güggenite (MgCu2O3) by LDA+U => D(E) averaged from about 0.4 eV below to about 0.4 eV above E_F 0.327 states/eV per atom
monoclinic B5N3As2 (space group Cm) by MACE-MPA-0 (machine-learned potential) (remark: doubtful: it relaxed to a cell whose proportions differ from the given one's by over 8%) => E_f -0.20 eV atom⁻¹
tetragonal Sc3Ga5N8 (space group I-4m2) by HSE06 => cell volume per atom 12.5 Å³ per atom
rhombohedral Ti2GaN (space group R3m) by r2SCAN => E_f -1.30 eV atom⁻¹
orthorhombic Hf4AuZn3 (space group Pmm2), neutral Hf_Zn defect (site 1 of 3), 32-atom cell by PBEsol => D(E) averaged from about 0.4 eV below to about 0.4 eV above E_F 0.890 states/eV per atom
cubic Ba2YMoO6 (space group Fm-3m), Sn_Mo defect, 1 in 4 by r2SCAN => lattice parameter along the a axis 8.421 Å, mean distance between the dopant and its 6 nearest neighbours 2.053 Å, change in cell volume per atom 1.049 %
cubic HfZrRuRh (space group F-43m) by r2SCAN => lattice parameter along the a axis 6.508 Å
HgZn2S2Te (space group P3m1), neutral Hg vacancy, 24-atom cell, from the pure elements by PET-OMat-S (machine-learned potential) => formation energy 1.69 eV
monoclinic Sc3Cu4Si4 (space group C2/m), Pb_Si defect (3-fold site), 1 in 12 by PBEsol => D(E) averaged from about 0.4 eV below to about 0.4 eV above E_F 0.269 states/eV per atom
Sr2HfPtO6 (space group C2/m), In substituting for Hf, 1 in 4 by r2SCAN (remark: doubtful: the moment doesn't fit the electron count, so bands are partly filled on this k-mesh) => net spin magnetic moment per cell 0.680 μ_B, maximum local spin moment 0.066 μ_B
hexagonal SrAuP (space group P-6m2), (11-20)-oriented surface, 10.6 Å film by vdW-DF2 (remark: doubtful: it includes the strain energy of another functional's geometry) => surface formation energy 0.80 J/m^2
tetragonal Pt4Ni3Ga (space group I4/mmm), (100)-oriented surface, 7.7 Å film by HSE06 (remark: doubtful: the cells may be in different spin or electronic states, so their differences needn't come from the stated change) => work function φ 4.70 eV
tetragonal CdSe (cadmium(II) selenide) (space group P42/mnm), (001)-oriented surface, 8.6 Å film by PBEsol => surface formation energy 0.35 J/m^2
monoclinic Cu4AuSn (space group C2) by r2SCAN => mean bond length at the Au site for 12-fold coordination 2.728 Å, mean bond length at the Cu site for 12-fold coordination 2.720 Å
Sc3CAs (space group Cmcm), (100) surface, 5.3 Å film by SOGGA (remark: doubtful: it includes the strain energy of another functional's geometry) => surface formation energy 1.90 J/m^2
CdNiC2O6 (space group R-3), neutral C vacancy, 40-atom cell by r2SCAN (remark: doubtful: the run may have ended in a false, metastable or unconverged electronic or spin state) => net spin magnetic moment per cell 11.99 μ_B, maximum local spin moment 1.876 μ_B
hexagonal Hf4SbAsP2 (space group P-6m2) by PBEsol => softest optical mode frequency at q = 0 (negative if unstable) 80.12 cm^-1
cubic ReSTe (space group F-43m), Ge_Re defect, 1 in 16 by HSE06 (remark: doubtful: the moment doesn't fit the electron count, so bands are partly filled on this k-mesh) => computed largest gap near E_F 0.381 eV, computed electronic gap between occupied and empty levels 0.000 eV, net spin magnetic moment per cell 1.75 μ_B, maximum local spin moment 0.623 μ_B
tetragonal Ti4Mo3Al9 (space group P4/mmm) by optB88-vdW => D(E) averaged from about 0.4 eV below to about 0.4 eV above E_F 0.659 states/eV per atom
monoclinic GeSiO4 (space group Pc), (010)-oriented surface, 21.2 Å film by HSE06@PBE => computed band gap 4.94 eV
trigonal Mo2SnS6 (space group P3m1), Te_S defect (site 5 of 6), 1 in 24 by rVV10 => computed electronic gap between occupied and empty levels 0.000 eV
2H-ScCuO2 (space group P63/mmc), Re_Sc defect, 12.5% Re by HSE06 => computed electronic gap between occupied and empty levels 1.460 eV, net spin magnetic moment per cell 2 μ_B, maximum local spin moment 1.812 μ_B
orthorhombic U4B3C5 (space group Pmm2) by optB88-vdW => D(E) averaged from about 0.4 eV below to about 0.4 eV above E_F 1.219 states/eV per atom
orthorhombic Mn2CoAl2B2 (space group Cmmm) by PBEsol => softest optical mode frequency at q = 0 (negative if unstable) 158.7 cm^-1
rhombohedral VMoF6 (space group R-3), neutral Vac_V defect, 32-atom cell by GW (G₀W₀@r2SCAN) => computed largest gap near E_F 1.583 eV, computed electronic gap between occupied and empty levels 1.583 eV
tetragonal ZrTiCoPd (space group P4mm) by EAM (force field) (remark: doubtful: it relaxed to a cell whose proportions differ from the given one's by over 8%) => Voigt–Reuss–Hill shear modulus 35.98 GPa, VRH Young's modulus 99.68 GPa, elastic stiffness c11 164.8 GPa, elastic stiffness c12 126.8 GPa, elastic stiffness c13 140.2 GPa, elastic stiffness c33 158.4 GPa
Cu3AsS4 (space group Pmn21) by HSE06 => computed electronic gap between occupied and empty levels 1.296 eV
trigonal Sr2In (space group P31m), Ag_In defect (6-fold site), 1 in 9 by PBEsol => D(E) averaged from about 0.4 eV below to about 0.4 eV above E_F 0.949 states/eV per atom
Zr4FeNiAs2 (space group Pm) by PBEsol => cell volume per atom 17.2 Å³ per atom
orthorhombic SrInGaO4 (space group Imma) by SOGGA11 => m_h* (harmonic average over directions) 2.662 m0, SrIn2O4–SrGa2O4 mixing energy (Fd-3m endmembers as reference) 12.68 meV/atom
monoclinic BaPt2GeBi (space group P21/m), (010)-oriented surface, 9.3 Å film by HSE12 (remark: doubtful: it includes the strain energy of another functional's geometry) => surface formation energy 0.68 J/m^2
tetragonal Ir4CuGa3 (space group I4/mmm) by PBEsol => elastic stiffness c33 357.4 GPa, elastic stiffness c44 117.2 GPa, ν (Hill average) 0.326, longitudinal wave velocity of the polycrystalline aggregate 4.901 km s⁻¹, aggregate shear-wave velocity V_S 2.491 km s⁻¹, Debye temperature derived from elastic moduli 349.6 K